DFT results

Calculations on ordered In0.5Al0.5P [P-4m2] with PET-OMat-S (machine-learned potential) yield a Hill-averaged shear modulus G_H of 37.57 GPa, an E_Hill of 95.83 GPa, a C11 of 129.6 GPa, a C12 of 30.99 GPa, a C13 of 54.11 GPa and a C33 of 102.2 GPa.
Calculations on Sr2ZrSnO6 [Amm2] with rigid-ion Morse (force field) (remark: doubtful) yield a Hill-averaged shear modulus G_H of 97.46 GPa, an E_Hill of 245.1 GPa, a Voigt-Reuss-Hill Poisson ratio ν_VRH of 0.257, a speed of sound (longitudinal, polycrystalline) of 7.218 km/s, a speed of sound (shear waves, polycrystal) of 4.126 km/s and a Debye temperature from elastic constants of 566.9 K.
With MACE-MPA-0 (machine-learned potential), we obtain for Li2InGaO4 [P2/m] a Hill-averaged shear modulus G_H of 58.86 GPa, an E_Hill of 149.2 GPa, a Voigt-Reuss-Hill Poisson ratio ν_VRH of 0.267, a speed of sound (longitudinal, polycrystalline) of 5.899 km/s, a speed of sound (shear waves, polycrystal) of 3.325 km/s and a Debye temperature from elastic constants of 507.3 K.
With PET-MAD-S 1.6 (machine-learned potential), we obtain for Zr3Mo3C2N4 [P-3m1] a Hill-averaged shear modulus G_H of 129.2 GPa, an E_Hill of 331.1 GPa, a C11 of 381.0 GPa, a C12 of 136.2 GPa, a C13 of 183.6 GPa and a C33 of 563.4 GPa.